DFT results

crystal  symmetry  case  method  remark  result  lab value
BaCrO4  I4_1/amd, #141  Cs replacing Ba, 1 in 6  DFT-HSE06  doubtful  calculated maximum gap around the Fermi energy 3.270 eV; M_tot per cell 1 Bohr magnetons; largest atomic spin magnetic moment 0.200 Bohr magnetons  undoped BaCrO4 (Pnma): band gap = 2.6 eV
CaGe3S4  Pm  Cu substituting for Ca, 1 in 4  DFT-HSE06  -  calculated maximum gap around the Fermi energy 0.773 eV; calculated gap between the highest occupied and lowest unoccupied levels 0.000 eV  -